Computed values

Task: estimate the r2SCAN+rVV10 result for orthorhombic AsCsKP2 in Fmmm, orthorhombic.
Answer: n(Cs 5p) per atom summed over filled states 6.0, cesium 5p band centre (filled states only, valence band top at zero) -9.43 eV, n(K 3p) per atom summed over filled states 6.0, potassium 3p band centre (filled states only, valence band top at zero) -14.81 eV, n(As 4s) per atom summed over filled states 1.7 and arsenic 4s band centre (filled states only, valence band top at zero) -10.84 eV

Task: estimate the r2SCAN result for monoclinic AuSn in P2_1/m, monoclinic.
Answer: n(Au 5d) per atom summed over filled states 9.6, occupied Au 5d band center relative to the Fermi level -5.02 eV, n(Sn 5s) per atom summed over filled states 1.7, occupied Sn 5s band center relative to the Fermi level -7.00 eV, n(Sn 5p) per atom summed over filled states 2.5 and occupied Sn 5p band center relative to the Fermi level -3.65 eV